Calculated properties

GaSb(110) [F-43m]/CuGaTe2(110) [I-42d] was studied in r2SCAN+rVV10, where its W_sep equals 1.14 J/m², its minimum film–substrate interatomic distance equals 2.51 Å and its interfacial dipole step Δ_dip equals -0.05 eV. Cu3Ge(001) [Pmmn]/Cu2SiSe3(010) [Cc] was studied in r2SCAN+rVV10 (remark: this method failed a lab check: work of separation), where its W_sep equals 0.93 J/m². P4/mmm TiAl(101) on Pm-3n Nb3Pt(111) was studied in r2SCAN+rVV10, where its W_sep equals 4.14 J/m², its shortest distance across the interface equals 2.50 Å and its ΔΦ (TiAl relative to Nb3Pt) equals 0.44 eV. Cu(001) on Bi2O3(010) (bismite structure) was studied in r2SCAN+rVV10 (remark: this method failed a lab check: a work of adhesion's change between two substrates), where its W_sep equals 0.79 J/m², its adhesion energy Wad (capped at twice the metal's surface energy) equals 0.79 J/m² and its contact angle θ equals 127 deg. Within r²SCAN, CoCr/a-ZrO2 (remark: a learned potential made the glass) is found to have a vacuum work function of the separated metal slab of 4.155 eV and a work of separation W_sep without relaxation of 2.487 J/m². Within r2SCAN+rVV10 with HSE06 band edges, a film of Ru2B3(10-12) [P6_3/mmc] on Bi2O3(010) [P2_1/c] (remark: this method failed a lab check: a barrier's change between two metals on one substrate) is found to have a p-type SBH of 1.99 eV. Ta3Cd/a-HfO2 was studied in r²SCAN (remark: a learned potential made the glass; this method failed a lab check: effective work function on HfO₂), where its effective metal work function equals 3.724 eV. Cmcm LaRh(001) on Pnma GdGaO3(001) was studied in r2SCAN+rVV10, where its shortest distance across the interface equals 2.20 Å and its interface dipole (ID) equals -0.67 eV.